Simulation summary

Pt5Au3 (Cmmm) was studied in DFT (r2SCAN) (remark: metallic, and in good metals electrons carry most of the heat), where its bulk over shear modulus equals 5.25, its longitudinal sound speed equals 3.70 km/s, its transverse sound speed equals 1.44 km/s, its mean sound speed equals 1.63 km/s, its Debye temperature equals 193 K and its minimum lattice thermal conductivity equals 0.58 W/(m K).